Within PBEsol ΔSCF on r2SCAN+rVV10 geometries, an N atom (in C12H29N3Ta; bonded to C and Ta) of the adsorbed product of the step N-H* + Ta(NtBu)(NEt2)3 → N-Ta(NtBu)(NEt2)2* + HNEt2 on (0001)-oriented β-Si3N4 with surface concentrations of 6.0 × 10¹⁴ NH2/cm² and 6.0 × 10¹⁴ NH/cm² (at a coverage of 0.67/nm²) (remark: not checked against measurements; the product may have lower forms) is found to have a core-level N 1s binding-energy shift (relative to N bonded to C and Ta in gaseous Ta(NtBu)(NEt2)3) of -0.80 eV.
The B_C–Cl_C pair in 4H-SiC (4H, charge -2, sites C[4 Si, 1.88–1.90 Å] and C[4 Si, 1.89 Å]) was studied in DFT (r2SCAN) (remark: such values missed their lab check), where its C 1s E_B(defective) − E_B(pristine) in the initial-state picture for an atom 4.7 Å from the defect centre equals -0.60 eV and its C 1s E_B(defective) − E_B(pristine) in the initial-state picture for an atom 5.6 Å from the defect centre equals -0.71 eV.
Within hybrid DFT (HSE06), vanadium (V, which isn't a vacancy) on Zr's site in monoclinic ZrO2 (space group P21/c) (charge -1, spin 1, about C1 symmetry, nucleus: O with 2 Zr at 2.03 to 2.05 Å and 1 V at 2.05 Å, 2.05 Å from the atom with the most spin) is found to have a Fermi contact hyperfine coupling a_iso of ¹⁷O of 0.75 MHz, an axial component of the ¹⁷O hyperfine tensor, (A∥ − A_iso)/2 of 1.02 MHz, a N↑ − N↓ in the atom's Voronoi cell of 0.007 electrons and a p contribution to the site's PAW-sphere spin magnetisation of -0.006 electrons.
Within hybrid DFT (HSE06), the Fe_Ga–Sn_Ga pair in GaN (charge +1, spin 5/2, about Cs symmetry, nucleus: N with 2 Ga at 1.96 Å, 1 Fe at 1.99 Å and 1 Sn at 2.04 Å, 1.99 Å from the atom with the most spin) is found to have a p contribution to the site's PAW-sphere spin magnetisation of 0.084 electrons.
C on O's site next to Ti on Hf's site in HfO2 (space group Pca21) (charge -1, spin 1/2, on the O site with 3 Hf at a mean 2.10 Å, about C1 symmetry, nucleus: Ti with 1 C at 1.89 Å and 6 O at 2.07 to 2.38 Å, part of the defect, 1.89 Å from the atom with the most spin) was studied in DD-PBE0 on HSE06 geometries (remark: this charge is never the stable one; the electron may be partly the host's own), where its N↑ − N↓ in the atom's Voronoi cell equals 0.102 electrons.
Within PBEsol ΔSCF on r2SCAN+rVV10 geometries, a C atom (bonded to 2 H, C and Zn; C-C 1.52 Å, C-Zn 1.95 Å) of intact adsorbed ZnEt2 on Ru(0001), with a quarter layer of O in hcp hollows (2×2) (coverage 0.57 per nm²) (remark: not checked against measurements; at best metastable, as a reacted form is lower) is found to have a core-level C 1s binding-energy shift (relative to C bonded to 2 H, C and Zn in gaseous ZnEt2, after adding the adsorbate-free surface's work function) of -1.01 eV.
Within LAK on r2SCAN geometries, an O atom (bonded to 1 In and 2 Zn; 3.01 Å from the defect) at an O vacancy (charge 0; the missing O was bonded to 1 In, 1 Ga and 2 Zn; nearest metals Ga at 1.6 Å, Zn at 1.7 Å, In at 2.1 Å, Zn at 2.6 Å and Ga at 3.3 Å) in amorphous In-Ga-Zn oxide (In:Ga:Zn = 1:1:4) (remark: such values missed their lab check; a learned potential made the glass) is found to have a ¹⁷O NMR quadrupolar coupling parameter C_Q of 5.01 MHz.
Mg on Al's site next to Mg on Al's site in wurtzite AlN (space group P63mc) (in its lowest form at each charge) was studied in hybrid DFT (HSE06) (remark: a charge isn't stable at this strain; not checked against measurements), where its Fermi level above E_V at which the stable charge state changes between +1 and 0, with +2% biaxial strain in the (001) plane equals -0.231 eV.
An N atom (in C3H11AlN; bonded to 3 C and Al) of reacted AlH3(NMe3) (split into C3H11AlN (on Mo) and H (on Mo)) on bare Mo(110) surface (at a coverage of 0.89/nm²) was studied in r2SCAN+rVV10 (remark: other products may be lower), where its N-C bond distance equals 1.48 Å, its N-Al bond distance equals 1.99 Å and its perpendicular height above the outermost heavy atom of the adsorbate-free substrate equals 4.0 Å.
Within DFT (r2SCAN), an H-occupied O vacancy in amorphous In-Nb oxide with In:Nb = 5:1 (site average) (remark: a learned potential made the glass; not checked against measurements; leaves out levels buried in the valence band, so may be too shallow; some of its traps are shallow in r2SCAN, and may ionise in a larger cell) is found to have an occupied KS defect level relative to the CBM, charge state -1 of -0.41 eV.
Within DFT (r2SCAN), an O atom (bonded to 2 Ga and 1 Zn; 2.85 Å from the defect) at interstitial H (charge -1; as a hydroxyl; nearest metals Zn at 2.4 Å, Ga at 2.4 Å, Zn at 2.5 Å, Zn at 2.6 Å and Ga at 2.6 Å) in amorphous indium gallium zinc oxide with an atomic ratio of In:Ga:Zn = 1:3:6 (remark: not checked against measurements; a learned potential made the glass; metals trap two of the electrons, and in HSE06 such forms are almost never as stable as charge +1; includes a lasting rearrangement of the glass; without the cell's charged background, about 0.2 eV higher per unit of positive charge; with the core hole its sign may differ) is found to have an O 1s BE shift (initial state only) vs. mean O BE of the defect-free film of -0.24 eV and an initial-state O 1s core-level shift (CLS) from the same atom's binding energy in the pristine structure of -0.08 eV.
Within r2SCAN on HSE06 geometries, O on As's site next to Si on Ga's site in zinc-blende GaAs (space group F-43m) (charge -1, spin 1/2, about Cs symmetry, nucleus: O with 1 Si at 1.60 Å and 1 Ga at 1.95 Å, part of the defect, 2.95 Å from the atom with the most spin) (remark: this charge is never the stable one; rough, as it's sensitive to the k-mesh; in a test radical the isotropic part was over 25% off the all-electron value) is found to have a Fermi contact hyperfine coupling a_iso of ¹⁷O of -7.01 MHz and an axial component of the ¹⁷O hyperfine tensor, (A∥ − A_iso)/2 of -2.29 MHz.
Within r2SCAN on HSE06 geometries, the Ta_Hf–Y_Zr pair in HfZrO4 (space group Pc, #7) (polar orthorhombic phase, Hf and Zr in alternate (001) planes, charge -1, spin 1/2, about C1 symmetry, nucleus: Zr with 7 O at 2.05 to 2.25 Å, 3.46 Å from the atom with the most spin) (remark: hardly checked against measurements for such a metal; the isotropic part is numerically unsure by about 3 MHz; the isotropic part lacks core polarization; in a test radical the isotropic part was over 25% off the all-electron value) is found to have a ⁹¹Zr Fermi contact term A_iso of -8.04 MHz.
The In_Ga–Va_Ga pair in beta-Ga2O3 (space group C2/m, #12) (q = -2, S = 1/2, at the Ga site with 4 O neighbors (avg. 1.84 Å) and the Ga site with 6 O neighbors (avg. 2.00 Å), approximately Cs symmetry) was studied in r2SCAN on HSE06 geometries, where its spin population summed over all Ga atoms equals -0.02 electrons, its spin population summed over all In atoms equals 0.00 electrons and its spin population summed over all O atoms equals 1.02 electrons.
Zn substituting for S in free-standing monolayer 2H-MoS2 was studied in r2SCAN+rVV10 (remark: not checked against measurements), where its charge-neutral formation energy using hcp zinc and alpha-sulfur as chemical-potential references equals 3.57 eV.
Within rev-vdW-DF2, the reaction Al(CH3)2Cl* → Al(CH3)2* + Cl* on Al-terminated θ-CuAl2(001) precovered with 2.2 dmap per nm² (1.83 nm² cell, dmap: 1-dimethylamino-2-propoxide) (remark: this method missed its lab check on clean surfaces' barriers; the surface itself rearranges; getting through the layer probably has a higher barrier; it binds differently on the clean surface; the clean surface's cell may differ in width) is found to have a ΔE_TS relative to the clean surface (gas-phase reference for both) of 0.02 eV.